{"compound": "Cu2AlBS4", "space_group": "I-4", "method": "r2SCAN meta-GGA", "remark": "without LO-TO splitting", "highest Γ-point phonon frequency [1/cm]": 604}
{"compound": "Sn5C2Si3", "space_group": "R3m", "method": "optB88-vdW", "DOS within ~0.2 eV of EF [states/eV per atom]": 0.312}
{"compound": "NaScW2O8", "space_group": "I-4", "method": "r2SCAN meta-GGA", "E_f [eV per atom]": -2.64}
{"compound": "BaCoSO", "space_group": "P21/m", "method": "PBEsol+DMFT", "largest lasting magnetic moment of any d shell in the paramagnetic regime [μB]": 2.812, "max. d-shell μ_inst [μB]": 2.850}
{"compound": "MgPdO3", "space_group": "R-3", "method": "DFT (PBEsol)", "calculated lowest direct band-gap energy E_dir [eV]": 1.757}
{"compound": "Y4Ga2Al", "space_group": "R-3m", "method": "HSE06 hybrid DFT", "DOS within ~0.2 eV of EF [states/eV per atom]": 0.754}
{"compound": "indium selenide iodide (InSeI)", "space_group": "C2/m", "method": "SevenNet-l3i5+D3(BJ) (machine-learned potential)", "remark": "doubtful: it relaxed to a cell whose proportions differ from the given one's by over 8%", "K0 [GPa]": 18}
{"compound": "Tl2Li3I5", "space_group": "C2/m", "method": "DFT (PBEsol)", "V/N [Å^3/atom]": 32.5}
{"compound": "InAl3P3Sb", "space_group": "Amm2", "method": "HSE06 hybrid DFT", "V/N [Å^3/atom]": 23.7}
{"compound": "In2Al2P3N", "space_group": "Pmm2", "method": "PET-OMat-S+D3(BJ) (machine-learned potential)", "E_f [eV per atom]": -0.33}
{"compound": "Ni2Ag2SnSb", "space_group": "P4mm", "method": "DFT-LDA", "remark": "doubtful", "DOS within ~0.2 eV of EF [states/eV per atom]": 0.441}
{"compound": "PtPb2", "space_group": "Fm-3m", "method": "r2SCAN meta-GGA", "lowest ω_opt(Γ) (< 0 if imaginary) [1/cm]": 91.67}
{"compound": "VRuO4", "space_group": "Cmmm", "method": "CHGNet 0.3.0 (machine-learned potential)", "remark": "doubtful: it relaxed to a cell whose proportions differ from the given one's by over 8%; without LO-TO splitting", "highest Γ-point phonon frequency [1/cm]": 547}
{"compound": "CsRbLi4Br6", "space_group": "C2/m", "method": "DFT (PBEsol)", "K0 [GPa]": 20}
{"compound": "Sr3Sc2O5S", "space_group": "P4/mmm", "method": "r²SCAN+D3(BJ)-ATM", "remark": "without LO-TO splitting", "highest Γ-point phonon frequency [1/cm]": 748}
{"compound": "CaGe3S4", "space_group": "Pm", "system": "under biaxial strain of -2.4% in the (010) plane", "method": "r²SCAN+rVV10", "remark": "doubtful: this method may have relaxed the cell to another structure than the given one", "lowest ω_opt(Γ) (< 0 if imaginary) [1/cm]": 56.86}
{"compound": "Ba2MgAgAu4Zn4", "space_group": "C2/m", "method": "HSE06 hybrid DFT", "E_f [eV per atom]": -0.45}
{"compound": "Ca2Co3Au", "space_group": "R-3m", "method": "MACE-MPA-0 (machine-learned potential)", "V/N [Å^3/atom]": 17.0}
{"compound": "PbCdSn2S4", "space_group": "P2/m", "method": "DFT-LDA", "remark": "without LO-TO splitting", "highest Γ-point phonon frequency [1/cm]": 243}
{"compound": "ScAgGa", "space_group": "Imm2", "method": "SOGGA", "V/N [Å^3/atom]": 17.8}
{"compound": "TiFe2Cr", "space_group": "P4/mmm", "method": "DFT (PBEsol)", "E_f [eV per atom]": -0.10}
{"compound": "TiSi5C6", "space_group": "P3m1", "method": "GFN1-xTB (tight binding)", "Debye temperature derived from elastic moduli [K]": 832.7}
{"compound": "MnCo2Al", "space_group": "Fm-3m", "system": "-1.2% biaxial strain in the (111) plane", "method": "DFT (PBEsol)", "calculated bandgap [eV]": 0.00}
{"compound": "CaInGaTe2S2", "space_group": "P1", "method": "PBE0", "calculated lowest direct band-gap energy E_dir [eV]": 3.576}
{"compound": "Cs4Au2SbAs", "space_group": "Amm2", "method": "r²SCAN+rVV10+SOC", "harmonic mean of the directional hole effective masses [m0]": 1.053}
{"compound": "K2Li2TiTe4", "space_group": "C222", "method": "PET-OMat-S+D3(BJ) (machine-learned potential)", "K0 [GPa]": 17}
{"compound": "Ca4MgTe5", "space_group": "Immm", "system": "(001)-plane biaxial strain: +2%, cell clamped out of plane", "method": "HISS", "calculated lowest direct band-gap energy E_dir [eV]": 2.887}
{"compound": "RuTi", "space_group": "R-3m", "method": "PET-OMAD-S (machine-learned potential)", "ν (Hill average)": 0.286, "polycrystalline P-wave velocity [km/s]": 6.260, "polycrystalline transverse sound velocity [km/s]": 3.429, "Debye temperature derived from elastic moduli [K]": 471.1}
{"compound": "Cs2MnCl4Br2", "space_group": "I4/mmm", "method": "MN15-L", "remark": "doubtful", "effective mass of electrons [m0]": 0.65}
{"compound": "Ta3Mn3Ir3Al2Tl", "space_group": "Imm2", "system": "-2.25% biaxial strain in the (001) plane", "method": "HISS", "calculated lowest direct band-gap energy E_dir [eV]": 1.667, "elastic strain energy [meV/atom]": 20.81, "average of the two in-plane principal stresses (tension taken as positive) [GPa]": -10.31}
{"compound": "Si5CGe4", "space_group": "R3m", "system": "uniaxial strain ε = -1% along [0001]", "method": "SevenNet-l3i5 (machine-learned potential)", "lowest ω_opt(Γ) (< 0 if imaginary) [1/cm]": 57.55}
{"compound": "NaSrHgBi", "space_group": "F-43m", "method": "DFT (PBEsol)", "E_f [eV per atom]": -0.62}